Calculated properties

Compound & Space group & Functional & Result \\
\hline
C12H28N4O2P2 & P-1 & r²SCAN+rVV10 & conduction-band effective mass at 7° to the b direction 5.7 m0; m$_n$* at 9° to the bc-plane normal 22 m0 \\
Ba$_2$AlSbTe$_5$ & Cmc2$_1$ & r²SCAN+rVV10 & a-axis hole mass m$_h$,a 0.35 m0; c-axis hole mass m$_h$,c 0.42 m0; hole eff. mass (b direction) 2.1 m0 \\
CaSn$_2$O$_2$(PO$_4$)$_2$ & Fddd & r²SCAN & d$_{NN}$(P–O) 1.54 Å; d$_{NN}$(Sn–O) 1.91 Å; d$_{NN}$(Ca–O) 2.43 Å \\
Na$_2$BiSbSe$_4$ & I$\bar{4}$m2 & r²SCAN+rVV10 & E$_{hull}$ 36 meV per atom; cohesive energy E$_c$ 3.07 eV per atom; ρ$_{calc}$ 5.69 g/cm³; formation energy with SOC -0.733 eV per atom \\